Simulation summary

r2SCAN-D4//ωB97X-D3(BJ) predicts that CrCl3⁺ formation from gas-phase CrOCl3 (e⁻ + CrOCl3 → CrCl3⁺ + O + 2e⁻) (remark: not checked against measurements) has a thermochemical threshold at 0 K of 14.44 eV.
B2GP-PLYP-D3(BJ)//ωB97X-D3(BJ) predicts that the gas-phase dissociative ionization e⁻ + Ru(EtCp)Et(CO) → Ru(EtCp)Et⁺ + CO + 2 e⁻ (remark: not checked against measurements) has a thermochemical threshold at 0 K of 8.87 eV.
CCSD(T)//ωB97X-D3(BJ) gives dissociative electron attachment to gas-phase OsO2Cl2 yielding OsOCl2⁻ + O (remark: not checked against measurements; a large triples correction) a thermochemical threshold at 0 K of 2.38 eV.
B2GP-PLYP-D3(BJ)//ωB97X-D3(BJ) predicts that the gas-phase dissociative electron attachment e⁻ + Li(allyl) → Li⁻ + allyl (remark: not checked against measurements) has a thermochemical threshold at 0 K of 1.69 eV.